Crystal & Space group & System & Theory & Remark & Result \\
\hline
SnS2 (tin disulfide) & I41/amd, tetragonal & Be atom occupying a Sn lattice site, 1 in 8 & HSE06 & doubtful: it includes the strain energy of another functional's geometry & substitution energy 2.0 eV \\
MgTiPdIn & P4mm & Co substituting for Pd, 25% Co & PBEsol & - & density of states within about 0.4 eV of the Fermi level 0.685 states/eV per atom \\
LiMgCl2Br & P21/m & (010) surface, 11.3 Å film & r2SCAN+D3(BJ) & - & electron affinity 1.9 eV \\
Ba5Bi2OSe & P4/mmm & Br substituting for Se, 1 in 4 & r2SCAN & doubtful & substitution energy 0.4 eV \\
MoO6Si2(001) surface & C2/c, monoclinic & 7.3 Å film & HSE06 & - & theoretical band gap 1.1 eV \\
HfMgO6Y2(010) surface & P21/c, monoclinic & 8.5 Å film & MACE-MPA-0 (machine-learned potential) & - & surface energy 1.3 J/m² \\
Mo3S7SeTi & Pm, monoclinic & neutral S vacancy (site 3 of 7), 24-atom cell, from the pure elements & r2SCAN & doubtful: it includes the strain energy of another functional's geometry & defect formation energy 2.3 eV \\
Ag2Li3O4 & C2/m, monoclinic & - & BEEF-vdW & - & volume 12 Å³ per atom \\
NaLiZnO2 & C2/m & (100) surface, 15.8 Å film & r2SCAN & - & electron affinity 1.9 eV \\
BaP2SrZn(010) surface & Cmc21, orthorhombic & 8.3 Å film & vdW-DF3-opt2 & - & ionization potential 2.6 eV \\
Ru5Pt & P-6m2 & (11-20) surface, 5.4 Å film & PBEsol & - & work function 4.7 eV \\
Ca3Ga3Si2TaO14 & P321 & S substituting for O (next to 1 Ga and 1 Ta), 1 in 28 & r2SCAN & - & lattice constant a 8.173 Å; lattice constant c 5.042 Å; mean distance from the doped site to its 2 nearest neighbours 2.338 Å; change in volume per atom 3.315 % \\